compound	symmetry	system	method	calculated largest spacing between adjacent energy levels near the Fermi level [eV]	calculated HOMO-LUMO gap [eV]
CsF6HPt	No. 5	-	HISS	5.630	5.630
GaInPSb	No. 115	As_Sb (next to 4 Ga), 1-in-8 replacement	r²SCAN0	1.266	1.266
Al6HfMgN8	No. 12	S_N (site 2 of 4), 1-in-16 replacement	DFT-r2SCAN	1.651	0.000
Cd4Hg3Se3Te4	No. 8	-	PBE0	1.005	1.005
FH4Na5	No. 166	neutral Li_i, 40-site supercell	PBEsol+D3(BJ)	3.419	0.000
Cu2CdSnS2Se2	Fmm2	I substituting for Se, 1 in 8	DFT-HSE06	0.609	0.000
Cd4HfSnO8	P2/m	-	TASK	2.393	2.393
GaBPAs	R3m	under -1.2% of biaxial strain in the (0001) plane (on the ordered crystal's own axes)	DFT-PBEsol	0.442	0.442